Computed values

With PBEsol, we obtain for the Hf1 Zn5 Zr4 (1 1 0) surface (space group P4/mmm) (9.3 Å thick) a work function φ of 4.17 eV.